Compound, Space group, Case, Functional, Heat of solution of Si [eV], Heat of solution of Si at saturation [eV], Change of volume by one atom of Si [Å³]
monoclinic Fe3Ir2, "C2/m, monoclinic", isolated Si solute atom, r2SCAN, -0.83, 0.46, -0.1
orthorhombic tungsten hemicarbide, -, isolated Si solute atom, r2SCAN, 2.19, 2.66, -2.5
HfTaC2, R-3m, dilute Si solute, r2SCAN, 2.69, 3.29, -3.5
Fe2Co5, C2/m, dilute Si solute, r2SCAN, -0.89, 0.33, -1.5